compound, case, method, remark, result
Si3Ge (P-4m2) with P on 1.04% of the Si sites (3.8×10²⁰ cm⁻³), "ordered alloy, periodic array of neutral dopants, site beside 4 Si, at the undoped r2SCAN lattice, site symmetry -42m, no spin-orbit coupling", TASK on r2SCAN geometries, "not checked against measurements; another form is close in energy, and other methods may prefer it; the sampled k-points may miss some valleys", EF − E_CBM 0.349 eV
R3m InGaZnO4 with I substituted for 1.56% of the O atoms (7.7×10²⁰ cm⁻³), "Ga and Zn on distinct layers, neutral supercell dopants, site coordinated by 1 Ga + 3 Zn, host r2SCAN lattice constants, SOC neglected", LAK on r2SCAN geometries, not checked against measurements, Fermi level relative to the conduction band minimum in the rigid-band model of the undoped host with the same number of electrons 0.971 eV; Fermi-level density of states N(EF) for the same number of electrons in rigid host bands 1.5e+21 per eV per cm³